Computed values

Q: What does r²SCAN+rVV10 give for Tl4YCl7 (space group C2/m)?
A: The yttrium electric field gradient (Vzz) is 5.64 ×10²¹ V/m² and the Y-site field-gradient asymmetry parameter is 0.57.

Task: estimate the r²SCAN result for MgPdCu (space group Cm).
Answer: bulk resistivity times mean free path along the axis where the product is largest 19.2 ×10⁻¹⁶ Ω m²

Q: What does r²SCAN give for Ba2CoCuN (space group P4/mmm)?
A: The bare Drude plasma energy is 3.24 eV, the minimum Drude plasma frequency over polarization directions is 2.83 eV, the solar absorptance of an opaque sample is 55 %, the light transmittance τv of a 10 nm layer is 34 %, the width of the photon-energy range with hyperbolic dispersion is 0.07 eV and the average interband dielectric loss factor ε″ over the 800–2500 nm band is 14.

Task: estimate the r²SCAN result for Ba3Zn9In2 (space group Immm).
Answer: σ_abs/V for a small spherical nanoparticle in water at λ = 400–700 nm 15 μm²/μm³ and σ_abs/V for a small spherical nanoparticle in water at λ = 700–1350 nm 4.6 μm²/μm³

Task: estimate the r²SCAN result for Rh2ZnSn4 (space group R-3m).
Answer: elastic constant C11 126 GPa, elastic constant C12 73.0 GPa, elastic constant C13 62.5 GPa, elastic constant C33 179 GPa, elastic constant C44 31.9 GPa and elastic constant C14 -6.6 GPa

Q: What does r²SCAN give for Ta4Nb3Pt (space group P4/mmm)?
A: The mean Bader charge on tantalum atoms is 0.31 e, the mean Bader charge on niobium atoms is 0.17 e and the mean Bader charge on platinum atoms is -1.74 e.

Q: What does r²SCAN give for K2UTe3O12 (space group R-3m)?
A: The net spin moment is 0.00 μ_B/atom.

Task: estimate the r²SCAN result for ThFe2Si2 (space group I4/mmm).
Answer: calculated energy gap including spin-orbit interaction 0.00 eV